When the gas-phase reaction MoOF4 + Si(CH3)(OSiH3)3 → Mo(OSi(OSiH3)3)(CH3)F4 (second reactant: a molecular model of a methyl; surface modeled: a low-k organosilicate) is calculated with ωB97X-D3(BJ), the Hirshfeld charge on the Mo in the first reactant is 1.13 e, the Si-C distance (reacting bond in the second reactant) is 1.84 Å, the Si-C Mayer bond order (reacting bond in the second reactant) is 1.22 and the Hirshfeld charge on the Si at the reaction site in the second reactant is 0.57 e. When the gas-phase reaction MoO2Br2 + Si(OH)2(OSiH3)2 → MoO(OSi(OH)(OSiH3)2)(OH)Br2 (second reactant: a molecular model of a geminal silanol; surface modeled: silica) is calculated with ωB97X-D3(BJ), the Hirshfeld charge on the Mo in the first reactant is 0.83 e, the H-O distance (reacting bond in the second reactant) is 0.96 Å and the H-O Mayer bond order (reacting bond in the second reactant) is 0.93. We ran ωB97X-D3(BJ) on the gas-phase reaction MoOF4 + C6H5OH → Mo(OC6H5)(OH)F4 (second reactant: a molecular model of a phenolic hydroxyl; surface modeled: an oxidised carbon mask, or a resist) and found that its Hirshfeld charge on the Mo in the first reactant is 1.13 e, its H-O distance (reacting bond in the second reactant) is 0.96 Å and its H-O Mayer bond order (reacting bond in the second reactant) is 0.96. We ran ωB97X-D3(BJ) on vapor-phase H<sub>2</sub>O addition to MoO<sub>2</sub>I<sub>2</sub> producing MoO(OH)<sub>2</sub>I<sub>2</sub> and found that its Hirshfeld charge on the Mo in the first reactant is 0.75 e, its H-O distance (reacting bond in the second reactant) is 0.96 Å and its H-O Mayer bond order (reacting bond in the second reactant) is 1.00. When the gas-phase oxidative addition MoCp(CO)(NO) + H2O → MoHCp(OH)(CO)(NO) is calculated with ωB97X-V, the Hirshfeld charge on the Mo in the first reactant is 0.43 e. When the gas-phase addition MoO2(acac)2 + H2 → MoH(O)(acac)2(OH) (acac: acetylacetonate) is calculated with ωB97X-D3(BJ), the Hirshfeld charge on the Mo in the first reactant is 0.93 e, the H-H distance (reacting bond in the second reactant) is 0.76 Å and the H-H Mayer bond order (reacting bond in the second reactant) is 1.00. We ran ωB97X-D3(BJ) on the gas-phase addition MoO2Cl2 + BH3 → MoH(O)(BH2O)Cl2 and found that its Hirshfeld charge on the Mo in the first reactant is 0.89 e, its B-H distance (reacting bond in the second reactant) is 1.20 Å, its B-H Mayer bond order (reacting bond in the second reactant) is 0.98 and its Hirshfeld charge on the B in the second reactant is 0.18 e. We ran ωB97X-D3(BJ) on the gas-phase reaction MoOCl4 + Si(NH2)(OSiH3)3 → Mo(NHSi(OSiH3)3)(OH)Cl4 (second reactant: a molecular model of an amino group on oxide; surface modeled: silicon oxynitride) and found that its Hirshfeld charge on the Mo in the first reactant is 0.82 e, its H-N distance (reacting bond in the second reactant) is 1.01 Å and its H-N Mayer bond order (reacting bond in the second reactant) is 0.93. We ran ωB97X-D3(BJ) on the gas-phase addition MoO2Br2 + NH3 → MoO(NH2)(OH)Br2 and found that its Hirshfeld charge on the Mo in the first reactant is 0.83 e, its H-N distance (reacting bond in the second reactant) is 1.01 Å and its H-N Mayer bond order (reacting bond in the second reactant) is 1.00. We ran ωB97X-D3(BJ) on the gas-phase addition MoO2Br2 + SiH4 → MoH(O)(SiH3O)Br2 and found that its Hirshfeld charge on the Mo in the first reactant is 0.83 e, its Si-H distance (reacting bond in the second reactant) is 1.48 Å, its Si-H Mayer bond order (reacting bond in the second reactant) is 0.96 and its Hirshfeld charge on the Si in the second reactant is 0.29 e. When the gas-phase oxidative addition Mo(CH2CHCH2)Cp(CO) + H2O → MoH(CH2CHCH2)Cp(OH)(CO) is calculated with ωB97X-D3(BJ), the Hirshfeld charge on the Mo in the first reactant is 0.43 e, the O-H distance (reacting bond in the second reactant) is 0.96 Å, the O-H Mayer bond order (reacting bond in the second reactant) is 1.00 and the Hirshfeld charge on the O in the second reactant is -0.33 e.